Calculations on S on Sb's site in RhSbS3 (space group Pnma) (in the growth that favours it most) with r2SCAN with HSE06 band edges yield an E_form (E_F at midgap) of 1.33 eV.

Calculations on a LaNiP(10-14) slab (space group P63/mmc) (outermost layer NiP, subsurface 2 La) with r²SCAN yield a mean in-plane tensile surface stress of 0.8 N/m.

Calculations on an As dopant on a Si site complexed with a P dopant on a Si site (As_{Si}–P_{Si}) in 4H-SiC with HSE yield an E_b (> 0 is attractive) for Fermi level at the valence band maximum of -0.46 eV, an E_b (> 0 is attractive) for Fermi level in the middle of the gap of -0.46 eV, an E_b (> 0 is attractive) for Fermi level at the conduction band minimum of 0.19 eV and an E_b (> 0 is attractive) for neutral pair from neutral constituents of 0.19 eV.

Calculations on Si in dilute solid solution in V2IrB2 (space group Pnnm) with r²SCAN (remark: it replaces Ir) yield an E_sol at the solubility limit of 1.28 eV and a ΔV on adding the solute of -2.8 Å³ per solute atom.

With r2SCAN with HSE06 band edges, we obtain for a N dopant on a Sn site (N_{Sn}) in BaGaSnH (space group P3m1) a number of unpaired spins in charge state +1 of 0.00, a number of unpaired spins in charge state 0 of 1 and a number of unpaired spins in charge state -1 of 0.00.

With r²SCAN, we obtain for the (10-10) surface of La5RuPb3 (space group P63/mcm) (ending in Pb over La) a surface energy σ of 0.9 J/m^2.

With r²SCAN, we obtain for a Sc2Ni2In(110) slab (space group P4/mbm) (outermost layer a half-occupied layer of In, subsurface Sc) a surface energy σ of 1.6 J/m^2.

Calculations on a neutral vacant Ge site (Vac_{Ge}) in Sc4GeTe4 (space group C2/m) (μ_Ge at the Ge-rich limit) with r2SCAN+rVV10 yield a defect formation energy of 2.7 eV.